DFT results

r²SCAN+rVV10 gives the reaction ZrCl4 → ZrCl3* + Cl* (dissociative adsorption) on bare Si(100), with buckled dimers (p(2×2)) (1.18 nm² cell) a product bond length r(Zr–Si) for the newly formed bond of 2.67 angstrom and a product bond length r(Cl–Si) for the newly formed bond of 2.08 angstrom.
HSE06 on r²SCAN+rVV10 geometries gives antipolar orthorhombic (Pbca) HfO2 with V on 6.25% of the cation sites and N on 3.12% of the anion sites (stress-free, one quasi-random Hf30V2O62N2 cell) (remark: not checked against measurements) a ΔE vs. Pca2_1 of -0.2 meV per formula unit.
PBEsol (partly with r²SCAN force constants) + T-matrix and Boltzmann transport gives a C atom occupying a P lattice site (C_{P}) in zinc-blende aluminum monophosphide (charge -1, no free-carrier scattering, 1e20 defects/cm³) (remark: the same calculation in r2SCAN missed its lab check on dopants that give free carriers; the defect's scattering is probably a little low) a κL (300 K, boundary MFP 20 nm) of 9.57 W m⁻¹ K⁻¹, a κL (300 K, boundary MFP 100 nm) of 20.2 W m⁻¹ K⁻¹ and a κL (300 K, boundary MFP 1000 nm) of 39.3 W m⁻¹ K⁻¹.
PBEsol + non-self-consistent spin-orbit coupling on rescaled r²SCAN geometries predicts that a freestanding (010) thin film (t = 0.18 nm) of platinum monosilicide (space group Pnma, #62) (1 atomic layer) (remark: as cut, the layer is separate chains rather than a bonded sheet; partly reconstructed from the ideal cut) has a Fermi-level DOS per atom of 0.517 states/(eV atom).
HISS gives interstitial Mo (Mo_{i}) in monoclinic hafnium(IV) oxide (space group P2_1/c, #14) (net spin 0 μB at charge 0 and 1 μB at charge -1, in a metastable form at charge 0) (remark: a lower electronic state was found; the carrier changes its orbital on the way; such barriers missed their lab check, and real ones can be far lower) an activation barrier for capture of an electron at charge 0, Marcus model of 0.01 eV.
PW6B95-D3(BJ)//ωB97X-D3(BJ) predicts that the abstraction reaction SiH2I2 + SiH3 → SiH2I + SiH3I in the gas phase has a ΔHr(T = 298 K) of -10.0 kJ/mol.
r²SCAN+rVV10 gives TaCl5 adsorbed on a free monolayer of MoS2 (coverage 0.72 per nm², intact) an E_def,surf of 0.00 eV, an adsorbate deformation energy of 0.11 eV, an E_int between the deformed adsorbate and surface of -0.56 eV, an adsorption energy contribution from nonlocal vdW correlation of -0.42 eV, an adsorption-induced change in zero-point energy of 0.01 eV and a maximum adsorbate vibrational wavenumber (harmonic approximation) of 426 cm⁻¹.
DFT-r2SCAN gives diffusion of the interstitial N along the Σ3 (112)[1-10] symmetric tilt grain boundary in CsCl-type IrAl (remark: not checked against measurements) an activation energy for migration along [1-10] of 1.38 eV, an activation energy for migration along [11-1] of 2.02 eV, a lowest activation energy for migration along the boundary minus that in the bulk of 0.90 eV and a migration barrier in the easiest direction minus the bulk's, plus the segregation energy of -1.27 eV.